First-principles data

1. BaF2(111), reaction Ba(acac)* + F* → Ba vacancy + BaF(acac)(g) at a top Ba atom (originally bonded to 7 F), A = 1.48 nm² per surface cell: r²SCAN+rVV10 (remark: not checked against measurements) desorption energy of the etch product 5.47 eV
2. GaN, B_Ga–H_i complex, q = +1, point group Cs: RPBE at r²SCAN's lattice bond length H-N (at the defect) 1.017 Å, distance H···N (to the nearest acceptor that the defect's H faces) 2.352 Å, mean distance from B to 3 N neighbours (for the defect's B) 1.522 Å
3. Sr3Al2Sn2 (Immm), relaxed using the r2SCAN functional, a the shortest axis and c the longest: r²SCAN + SOC mean Fermi velocity 5.01 ×10⁵ m/s
4. the gas-phase dissociative electron attachment e⁻ + GeBr2I2 → GeBrI2 + Br⁻: B2GP-PLYP-D3(BJ)//ωB97X-D3(BJ) (remark: not checked against measurements) thermochemical threshold energy at 0 K -0.26 eV